DFT results

Within WC, cubic GaN (uniaxial strain ∥ [111]: +3%) is found to have a theoretical energy band gap of 1.32 eV. Experiment gives unstrained GaN (zinc blende, F-43m) a band gap of 3.28 eV (direct).

Ag2InBS4 in I-4 was studied in DFT-LDA, where its theoretical energy band gap equals 0.86 eV.

Within SCAN, tetragonal Sr$_2$SeH$_2$ in I4/mmm is found to have a theoretical energy band gap of 2.66 eV.

magnesite (MgCO3) in R-3c (-4.5% uniaxial strain along [1-100], other dimensions held) was studied in ωB97X, where its theoretical energy band gap equals 12.61 eV.

Within HISS+SOC, rhombohedral PdB$_4$ in R$\bar{3}$m is found to have a theoretical energy band gap of 0.00 eV.

rhombohedral Pb$_3$Ge$_2$SeTe$_4$ in R3m was studied in GGA-PBEsol, where its theoretical energy band gap equals 0.34 eV.

Hf2ZrSnSe2S6 in Cm was studied in HSE, where its theoretical energy band gap equals 0.48 eV.

orthorhombic Au$_2$SiTe$_3$ in Cmc2$_1$ was studied in HSEsol, where its theoretical energy band gap equals 1.27 eV.